Calculated properties

According to GGA-PBEsol, Be₂Zn₂TeSe₃ (Pm) has a mean electronic relative permittivity of 7.149 and a long-wavelength refractive index (mean over directions) of 2.674.

According to GGA-PBEsol, K₂CdSiTe₄ (I4̄2m) (remark: doubtful) has a mean electronic relative permittivity of 7.399 and a long-wavelength refractive index (mean over directions) of 2.720.